| compound | system | theory | remark | result |
|---|---|---|---|---|
| amorphous SiO2 with 2.1 OSiMe3 and 2.1 OH per nm² | etch step (*O)3Si(OSi(CH3)3) + HCl(g) → (*O)2SiCl(OSi(CH3)3) + *OH (HCl breaking the Si-O back bond), at the Si that starts bonded to O at 1.59, O at 1.61, O at 1.65 and O at 1.65 Å, whose 1.65 Å bond breaks, 1.45 nm² cell | rev-vdW-DF2//r²SCAN+rVV10 | not checked against measurements; one patch of a glass that a learned potential made; one site of one small amorphous model | initial-state adsorption energy Ead (negative for binding) -0.36 eV; energy of the product state with respect to the non-interacting reactants -0.92 eV |
| Ge(100)-(2×1), with one Cl on each dimer atom | etch step H(g) → H (on its neighbour Ge), with the surface's Ge-Ge parted (the first reaction of H• near the Ge-Ge back bond of (*Ge)2(*GeCl)GeCl), 1.28 nm² cell | r²SCAN+rVV10 | not checked against measurements | binding energy of the reactant on the surface before reaction (negative if bound) -0.07 eV; reaction energy ΔEr from the isolated reactants to the product -1.09 eV |
| otherwise H-covered 4H-SiC(000-1) with bilayer steps | reaction SiCl4(g) → SiCl3* + Cl* (dissociative adsorption; SiCl3 goes to the C atom and Cl to the Si atom) at an atom of a step's edge and the lower terrace's nearest (bare Si and bare C), 2.62 nm² cell | HSE06-D3(BJ)//r²SCAN+rVV10 | not checked against measurements | pre-reaction adsorption energy, negative when bound -0.59 eV; overall reaction energy, from the separated reactants to the product -1.76 eV |
| β-Si3N4(0001) with OH and NH coverages of 6.0 and 6.0 nm⁻² | etch step (*N)2(*NH)SiF + H2O(g) → (*N)2SiF(OH)···*NH2 (H2O adding across the Si-N back bond (to *NH)), 1.50 nm² supercell | HSE06-D3(BJ)//r²SCAN+rVV10 with a CCSD(T) cluster correction | not checked against measurements; the surface is metastable, as it has a lower form | initial-state adsorption energy Ead (negative for binding) -0.53 eV; energy of the product state with respect to the non-interacting reactants 0.70 eV |
| amorphous HfO2 with 6.7 F/nm² | ligand transfer F* + Zn(CH3)2 → CH3* + ZnF(CH3), which hands CH3 to a top Hf atom (originally bonded to 5 F and 1 O), surface unit cell of 1.19 nm² | RPBE//r²SCAN+rVV10 | not checked against measurements; one patch of a glass that a learned potential made; the surface is metastable, as it has a lower form | binding energy of the reactant on the surface before reaction (negative if bound) 0.40 eV; energy of the separated products relative to the separated reactants 1.21 eV; ΔE from separated reactants to adsorbed products, prior to desorption 0.86 eV; desorption energy of the volatile product 0.35 eV |
| otherwise H-terminated Si(001)-(2×1) | reaction Si2H6(g) → SiH3* + SiH3* (dissociative adsorption; SiH3 goes to the Si atom and SiH3 to the Ga atom) at the two atoms of one dimer (bare Si and bare Ga), surface cell area 2.36 nm² | r²SCAN+rVV10 | not checked against measurements | pre-reaction adsorption energy, negative when bound -0.46 eV; overall reaction energy, from the separated reactants to the product -1.26 eV |
| H-covered Si(001)-2×1 with unrebonded SB steps | reaction GeH2(g) + H* → GeH3* (insertion in a surface bond) at a surface Si atom at a step's edge, 4.73 nm² cell | rev-vdW-DF2//r²SCAN+rVV10 | not checked against measurements | pre-reaction adsorption energy, negative when bound -0.86 eV; overall reaction energy, from the separated reactants to the product -1.82 eV |
| fluorinated beta-Ga2O3(010), 11.6 F/nm² | ligand transfer F* + HCOOH → HCOO* + HF, which hands HCOO to a top Ga atom (originally bonded to 3 F and 2 O), surface unit cell of 1.37 nm² | RPBE//r²SCAN+rVV10 | not checked against measurements; the surface is metastable, as it has a lower form | binding energy of the reactant on the surface before reaction (negative if bound) -0.64 eV; ΔE from separated reactants to adsorbed products, prior to desorption -0.48 eV; energy of reaction from isolated reactants to desorbed products, with the surface in its most stable structure found -0.48 eV |
| bare InP(110) | reaction AsH2C(CH3)3(g) → AsHC(CH3)3* + H* (dissociative adsorption; AsHC(CH3)3 goes to the In atom and H to the P atom) at two top atoms that surface each other across a trough (bare In and bare P), 1.47 nm² surface cell | RPBE//r²SCAN+rVV10 | not checked against measurements | reactant Ead (negative for exothermic adsorption) -0.12 eV; ΔE from reactants at infinite separation to product -0.01 eV |
| clean Si(001)-2×1 capped by two atomic layers of Ge | reaction Si2H6(g) → SiH3* + SiH3* (dissociative adsorption; the two halves go to neighbouring atoms of two dimers in one row) at whichever two nearby dimer atoms give the lowest path (bare Ge and bare Ge), surface cell area 2.36 nm² | RPBE//r²SCAN+rVV10 | not checked against measurements | pre-reaction adsorption energy, negative when bound 0.22 eV; overall reaction energy, from the separated reactants to the product -0.70 eV; reaction energy ΔE, separated reactants → product, at the most favorable site found -0.98 eV |
| LaF3(0001) slab | ligand transfer F* + SiCl2(CH3)2 → Cl* + SiFCl(CH3)2, which hands Cl to a top La atom (originally bonded to 9 F), surface unit cell of 1.33 nm² | r²SCAN+rVV10 | not checked against measurements | binding energy of the reactant on the surface before reaction (negative if bound) -0.68 eV |